PET-OMat-S (machine-learned potential) predicts that a neutral zirconium-on-hafnium antisite (Zr_Hf) in ordered BaHf0.5Zr0.5O3 [Fm-3m] (40-atom simulation cell, with respect to the elemental phases) has a formation energy of 0.4 eV.
MACE-MPA-0 (machine-learned potential) predicts that a neutral O interstitial in ZnPb [Pm-3m] (32-atom cell, Pb-rich) has a formation energy of -2.0 eV.